Simulation summary

| Crystal | Symmetry | System | Functional | Remark | Result | lab value |
|---|---|---|---|---|---|---|
| MgO (magnesium oxide) | - | (001) surface, film 12.7 angstroms in thickness | HSE | - | ionization energy 6.4 eV | MgO (Fm-3m): ionisation energy 9.1 eV (UPS) |
| rhombohedral FePt (iron platinum) | No. 166 | (11$\bar{2}$0) surface, film 5.4 angstroms in thickness | GGA-PBEsol | - | work function 4.8 eV | - |
| trigonal Fe$_8$W$_2$MoTi | No. 156 | - | PET-OMat-S (machine-learned potential) | - | energy of formation -0.1 eV/atom | - |
| monoclinic MoVW$_2$ScHf | No. 8 | - | optB88-vdW | - | theoretical band gap 0.0 eV | - |
| rhombohedral CdPbTe$_2$ | No. 166 | neutral lead on the tellurium site, pure-element reservoirs, 28-atom supercell | PET-OMAD-S (machine-learned potential) | - | defect formation energy 1.5 eV | - |
| LiLaSb2 | P4/nmm | (100) surface, 8.7 Å film | GGA-PBEsol | - | surface energy 1.1 J/m2 | - |
| trigonal Sn$_2$Si$_4$C$_3$Ge$_3$ | No. 156 | neutral carbon vacancy (site 2 of 3), 36-atom supercell | GGA-PBEsol | - | largest shift of a host atom 0.809 Å | - |
| tetragonal AgInSe$_2$ (silver indium selenide) | No. 129 | (100) surface, film 3.9 angstroms in thickness | GGA-PBEsol | - | mean distance to the nearest neighbour 2.541 Å; distance between the film's outermost nuclei 3.111 Å; shortest distance between two atoms 2.504 Å | - |
| tetragonal Sn$_3$Zn$_2$HgP$_6$ | No. 115 | gallium on the tin site (site 2 of 2), site fraction 1/6 | GGA-PBEsol | doubtful | net spin moment of the cell 0.000 μB; largest spin moment on one atom 0.000 μB | - |
| trigonal ScGaCu$_2$O$_4$ | No. 164 | neutral scandium vacancy, pure-element reservoirs, 32-atom supercell | MACE-MPA-0 (machine-learned potential) | - | defect formation energy 9.6 eV | - |
| monoclinic NiCoGeSi | No. 4 | - | GGA-PBEsol | - | volume 12 Å³/atom | - |
| tetragonal InNiLiMg | No. 119 | - | SevenNet-l3i5 (machine-learned potential) | - | volume 16 Å³/atom | - |
| orthorhombic Ni$_3$CoSi$_8$ | No. 65 | neutral silicon vacancy (next to 2 Co, 2 Ni and 6 Si), pure-element reservoirs, 24-atom supercell | r²SCAN | - | defect formation energy 1.7 eV | - |
| (001) tetragonal rutile tin dioxide surface | - | film 6.5 angstroms in thickness | GGA-PBE | - | ionization energy 6.9 eV | SnO2 (P42/mnm): ionisation energy 7.9 eV |
| (11$\bar{2}$0) trigonal WSiC$_2$ surface | No. 156 | film 9.3 angstroms in thickness | GGA-PBE | - | work function 4.5 eV | - |
| AgAl | P2/m | (100) surface, 8.6 Å film | PBE+D3 | doubtful: it includes the strain energy of another functional's geometry | surface energy 1.4 J/m2 | - |
| (110) cubic InPd surface | No. 221 | film 13.8 angstroms in thickness | GGA-PBEsol | - | mean distance to the nearest neighbour 2.762 Å; distance between the film's outermost nuclei 11.75 Å; shortest distance between two atoms 2.700 Å | - |
| rhombohedral ordered AlP$_{0.75}$As$_{0.25}$ | No. 160 | - | GGA-PBEsol | - | lattice constant a 3.905 Å; lattice constant c 76.52 Å | - |
| monoclinic GaAl$_2$Sc$_3$N$_6$ | No. 12 | - | RPBE | - | hole mass (harmonic mean over directions) 0.287 m_e | - |
| tetragonal ordered Hf$_{0.5}$Zr$_{0.5}$SiO$_4$ | No. 119 | neutral silicon vacancy (site 2 of 2), 36-atom supercell | GGA-PBE | - | net spin moment of the cell 4 μB; largest spin moment on one atom 0.693 μB | - |
| Sc2GaN3 | Immm | (010) surface, 6.8 Å film | GGA-PBE | - | mean distance to the nearest neighbour 2.186 Å; distance between the film's outermost nuclei 4.476 Å; shortest distance between two atoms 2.133 Å | - |
| monoclinic PdRuLa$_7$Te$_2$ | No. 8 | - | GGA-PBE | doubtful: the average over energy may be far from the value at the Fermi level itself, and can even change the other way | density of states within about 0.4 eV of the Fermi level 0.937 states/eV per atom | - |
| monoclinic ordered AlP$_{0.25}$Sb$_{0.25}$As$_{0.5}$ | No. 8 | - | PBE+D3 | - | energy of formation -0.4 eV/atom | - |
| (001) tetragonal TaHf$_2$C$_3$ surface | No. 139 | film 6.9 angstroms in thickness | MACE-MPA-0 (machine-learned potential) | - | surface energy 2.1 J/m2 | - |